{"formula": "cubic yttrium sesquioxide", "case": "(V_O–Hf_Y) defect complex, ground-state structure at each charge state q", "xc": "r²SCAN", "remark": "not checked against measurements", "lowest principal value of the elastic dipole tensor for q = +1, EF = E_VBM (positive = expansive) [eV]": -7.9, "intermediate principal component of the defect elastic dipole in charge state +1, Fermi energy at the valence-band maximum, positive for a defect that expands the host [eV]": -6.1, "P1 in the +1 charge state for EF = Ev (elastic dipole principal values ordered P1 ≥ P2 ≥ P3, positive for dilatation of the crystal) [eV]": -4.1}
{"formula": "cubic boron monoarsenide", "case": "Sc_B center, ground-state structure at each charge state q", "xc": "DD-r2SCAN", "remark": "not checked against measurements", "lowest principal value of the elastic dipole tensor for q = +1, EF = E_VBM (positive = expansive) [eV]": 7.9, "intermediate principal component of the defect elastic dipole in charge state +1, Fermi energy at the valence-band maximum, positive for a defect that expands the host [eV]": 23.8, "P1 in the +1 charge state for EF = Ev (elastic dipole principal values ordered P1 ≥ P2 ≥ P3, positive for dilatation of the crystal) [eV]": 23.8}
{"formula": "wurtzite gallium mononitride", "case": "(Sn_Ga–Fe_Ga) defect complex, ground-state structure at each charge state q", "xc": "DD-r2SCAN", "remark": "not checked against measurements", "algebraically smallest eigenvalue of Pij, the elastic dipole tensor, in the 0 charge state (positive if the crystal expands) [eV]": 10.0, "intermediate eigenvalue of the elastic dipole tensor in charge state 0 (positive for lattice expansion) [eV]": 12.3, "largest eigenvalue of the defect force-dipole tensor at charge 0 (positive when the defect expands the lattice) [eV]": 13.4}
{"formula": "4H-carborundum", "sg": "No. 186", "case": "(Sc_Si–P_Si) defect complex, ground-state structure at each charge state q", "xc": "r²SCAN", "remark": "not checked against measurements", "lowest principal value of the elastic dipole tensor for q = +1, EF = E_VBM (positive = expansive) [eV]": 1.9, "intermediate principal component of the defect elastic dipole in charge state +1, Fermi energy at the valence-band maximum, positive for a defect that expands the host [eV]": 11.1, "P1 in the +1 charge state for EF = Ev (elastic dipole principal values ordered P1 ≥ P2 ≥ P3, positive for dilatation of the crystal) [eV]": 15.2}
{"formula": "diamond cubic elemental silicon", "case": "(Sn_Si–Au_Si) defect complex, ground-state structure at each charge state q", "xc": "DD-r2SCAN", "remark": "the spin is unsure", "algebraically smallest eigenvalue of Pij, the elastic dipole tensor, in the 0 charge state (positive if the crystal expands) [eV]": -0.4, "intermediate eigenvalue of the elastic dipole tensor in charge state 0 (positive for lattice expansion) [eV]": 8.8, "largest eigenvalue of the defect force-dipole tensor at charge 0 (positive when the defect expands the lattice) [eV]": 16.9}
{"formula": "monoclinic ZrO2", "sg": "P21/c", "case": "Al on Zr's site next to Ga on Zr's site, in its lowest form at each charge", "xc": "r²SCAN", "remark": "not checked against measurements", "algebraically smallest eigenvalue of Pij, the elastic dipole tensor, in the 0 charge state (positive if the crystal expands) [eV]": -13.2, "intermediate eigenvalue of the elastic dipole tensor in charge state 0 (positive for lattice expansion) [eV]": -11.1, "largest eigenvalue of the defect force-dipole tensor at charge 0 (positive when the defect expands the lattice) [eV]": 1.7}
{"formula": "wurtzite AlN", "sg": "P63mc", "case": "Be on Al's site next to Be on Al's site, in its lowest form at each charge", "xc": "HSE", "remark": "not checked against measurements", "lowest principal value of the elastic dipole tensor for q = -1, EF = E_VBM (positive = expansive) [eV]": -10.7, "intermediate principal component of the defect elastic dipole in charge state -1, Fermi energy at the valence-band maximum, positive for a defect that expands the host [eV]": -6.2, "P1 in the -1 charge state for EF = Ev (elastic dipole principal values ordered P1 ≥ P2 ≥ P3, positive for dilatation of the crystal) [eV]": -6.1}
{"formula": "hafnon (hafnium(IV) silicate)", "case": "Ni_i center, at the energy minimum of the migration path", "xc": "HSE", "remark": "not checked against measurements", "algebraically smallest eigenvalue of Pij, the elastic dipole tensor, in the 0 charge state (positive if the crystal expands) [eV]": 6.2, "intermediate eigenvalue of the elastic dipole tensor in charge state 0 (positive for lattice expansion) [eV]": 10.6, "largest eigenvalue of the defect force-dipole tensor at charge 0 (positive when the defect expands the lattice) [eV]": 12.2}
{"formula": "zinc-blende gallium monoarsenide", "sg": "No. 216", "case": "Au_i center, ground-state structure at each charge state q", "xc": "HSE", "lowest principal value of the elastic dipole tensor for q = +1, EF = E_VBM (positive = expansive) [eV]": 8.6, "intermediate principal component of the defect elastic dipole in charge state +1, Fermi energy at the valence-band maximum, positive for a defect that expands the host [eV]": 11.0, "P1 in the +1 charge state for EF = Ev (elastic dipole principal values ordered P1 ≥ P2 ≥ P3, positive for dilatation of the crystal) [eV]": 11.0}
{"formula": "wurtzite zinc monoxide", "sg": "No. 186", "case": "(Zn_i–N_O) defect complex, ground-state structure at each charge state q", "xc": "HSEsol", "remark": "not checked against measurements", "lowest principal value of the elastic dipole tensor for q = +2, EF = E_VBM (positive = expansive) [eV]": 13.2, "intermediate principal component of the defect elastic dipole in charge state +2, Fermi energy at the valence-band maximum, positive for a defect that expands the host [eV]": 15.7, "P1 in the +2 charge state for EF = Ev (elastic dipole principal values ordered P1 ≥ P2 ≥ P3, positive for dilatation of the crystal) [eV]": 18.1}
{"formula": "α-quartz silicon(IV) oxide", "case": "(Zr_Si–Al_Si) defect complex, ground-state structure at each charge state q", "xc": "DD-r2SCAN", "remark": "the pair may not be bound; not checked against measurements", "lowest principal value of the elastic dipole tensor for q = -1, EF = E_VBM (positive = expansive) [eV]": 2.5, "intermediate principal component of the defect elastic dipole in charge state -1, Fermi energy at the valence-band maximum, positive for a defect that expands the host [eV]": 5.9, "P1 in the -1 charge state for EF = Ev (elastic dipole principal values ordered P1 ≥ P2 ≥ P3, positive for dilatation of the crystal) [eV]": 12.2}
{"formula": "ZrSiO4", "sg": "I41/amd", "case": "La on Zr's site next to interstitial H, in its lowest form at each charge", "xc": "HSEsol", "remark": "the supercell may bias an open shell's anisotropy; not checked against measurements", "lowest principal value of the elastic dipole tensor for q = +2, EF = E_VBM (positive = expansive) [eV]": 22.8, "intermediate principal component of the defect elastic dipole in charge state +2, Fermi energy at the valence-band maximum, positive for a defect that expands the host [eV]": 27.1, "P1 in the +2 charge state for EF = Ev (elastic dipole principal values ordered P1 ≥ P2 ≥ P3, positive for dilatation of the crystal) [eV]": 38.1}